Calculated properties

| compound | symmetry | system | functional | remark | mean electron mass [electron masses] |
|---|---|---|---|---|---|
| Cs3RhF6 | R-3 | - | hybrid DFT (HSE06) | doubtful | 2.03 |
| LiNbIrTl | F-43m | - | HSE12 | - | 0.41 |
| C5H5ClIAs | P21/m | at 2 GPa | DFT (r2SCAN) | - | 1.43 |
| tetragonal O8 P1 Sc2 V1 | I-4m2 | at 1.5 GPa | DFT (r2SCAN) | - | 1.61 |
| orthorhombic Bi1 Cd2 O6 P1 | Cmc21 | - | AK13 | - | 1.19 |
| rhombohedral Al1 Li1 O6 Pb1 Sn1 | R3 | - | SCAN | - | 0.32 |
| rhombohedral Ba1 Ca1 Nb1 O6 Sc1 | R3 | on the lattice of BaSrScNbO6 | DFT (PBEsol) | doubtful: this method may have relaxed the cell to another structure than the given one | 0.80 |
| trigonal Pt2 S3 Se3 Sn1 | P3m1 | -0.8% biaxial strain in the (0001) plane | r²SCAN+D3(BJ) | - | 0.50 |
| AgBiSiSe4 | I-4 | - | MS2 | - | 0.48 |
| SrCaLa2CoTe2O12 | R3 | - | hybrid DFT (HSE06) | - | 0.55 |
| triclinic Al1 Cu4 Ga3 O8 | P1 | - | DFT (r2SCAN) | - | 0.61 |
| orthorhombic Hf1 N1 O2 Sc1 | I212121 | - | DFT (LDA) | - | 0.59 |